Simulation summary

a S adatom on Ta(110) was studied in r2SCAN+rVV10, where its d$_{min}$(adatom–Ta) at the lowest-energy adsorption site equals 2.42 Å, its height above the topmost atom of the clean surface at the most stable adsorption site equals 1.67 Å, its Bader charge in the most favourable adsorption site equals -1.10 e and its abs(μ$_{spin}$) on the adatom (Hirshfeld, lowest site) equals 0.00 Bohr magnetons. Ga on Hf's site next to a vacancy of O in HfZrO4 (Pc) (polar orthorhombic phase, Hf and Zr in alternate (001) planes, charge 0, spin 1/2, on the O site with 2 Hf and 1 Zr at a mean 2.11 Å, about C1 symmetry, nucleus: O with 1 Hf at 2.03 Å, 1 Ga at 2.05 Å and 1 Zr at 2.15 Å, 2.05 Å from the atom with the most spin) was studied in DD-PBE0 on HSE06 geometries (remark: this charge is never the stable one), where its isotropic ¹⁷O hyperfine constant A$_{iso}$ equals -76.0 MHz, its A$_{dip}$(¹⁷O) (A∥ = A$_{iso}$ + 2A_dip) equals -12.3 MHz, its e²qQ/h for ¹⁷O equals -2.55 MHz and its atomic spin population (Voronoi partitioning) equals 0.094 electrons. the hydrogen interstitial (H_i) in the vicinity of the monolayer WS$_2$/a-HfO$_2$ interface (0.4 Å into the monolayer WS2 from interface 2, bonded to 1 O at charge +1, bonded to 1 Hf at charge -1, Fermi level at the VBM of monolayer WS2, against H2 molecules) was studied in HSE06+D3(BJ) (remark: one site in one model; not checked against measurements), where its defect formation energy in charge state 0 equals 1.77 eV and its defect formation energy in charge state -1 equals 3.01 eV. Within r²SCAN, a (V_N + 2H) defect near the interface of Si$_3$N$_4$ on the polar surfaces of GaN (depth 1.5 Å in a-Si$_3$N$_4$ from interface 1 with the Ga face (0001) of GaN) (remark: one site in one model; one charge is only metastable; the glass itself may hold the carrier; the passivant doesn't stay bonded at the defect; the defect moves or rebonds away from this site; the same calculation in HSE06 missed its lab check) is found to have a thermodynamic charge transition level ε(+3/+1) referenced to the GaN valence band maximum of 0.50 eV and a thermodynamic charge transition level ε(+2/+1) referenced to the GaN valence band maximum of -0.20 eV. Within r²SCAN, C on Si's site next to interstitial K in α-quartz SiO2 (P3221) (in its lowest form at each charge) (remark: depends on the cell's size; not checked against measurements) is found to have an algebraically smallest eigenvalue of P$_{ij}$, the elastic dipole tensor, in the +1 charge state with E$_F$ at the valence-band edge (positive if the crystal expands) of -4.4 eV, an elastic dipole tensor, middle principal component, q = +1, E$_F$ at VBM, positive if the defect expands the lattice of -3.6 eV and an elastic dipole tensor, max. principal value (q = +1, E$_F$ at VBM, > 0 for expansion) of 6.4 eV. N diffusion along the Σ9 (114)[1-10] symmetric tilt grain boundary in bcc W was studied in GGA-PBEsol (remark: the same calculation in r2SCAN missed its lab check), where its substitutional N energy relative to the most stable N site there equals 1.17 eV and its interstitial N energy relative to the most stable N site there equals 0.00 eV. Within harmonic transition-state theory on r2SCAN+rVV10//rev-vdW-DF2, the reaction Al(acac)* → Al* + acac* on Al-terminated Ni2Al3(10-11) (acac: acetylacetonate) (remark: the same calculation in rev-vdW-DF2 missed its lab check on barriers) is found to have a lg(k$_{fwd}$/s⁻¹) at 200 °C of 3.8, a lg(k$_{fwd}$/s⁻¹) at 300 °C of 5.4, a lg(k$_{fwd}$/s⁻¹) at 400 °C of 6.5 and a log10(k$_{rev}$/s⁻¹) at 300 °C, per site at unit coverages of 1.0. Be$_{\mathrm{Al}}$-Si$_{\mathrm{Al}}$ in wurtzite aluminum nitride (P6$_3$mc, hexagonal) (charge 0, C1 symmetry, local vibrational mode: the highest of 2, mostly of atoms other than the defect's Si and Be, in a phonon gap) was studied in r²SCAN (remark: its lab check passed, but had no case like this), where its wave number within the harmonic approximation equals 599 cm-1.